Calculated properties

Fe2KCsBr8 [No. 2]; r²SCAN+U+rVV10; me*: 35.00 m0